When Sr6GeN2(1 1 0) surface (C2/m) (9.5 Å film) is calculated with DFT-PBEsol, the workfunction is 2.46 eV.

We ran DFT (LDA) on Sn2Si5C(0 1 0) surface (Cm) (5.8 Å film) and found that its workfunction is 4.86 eV.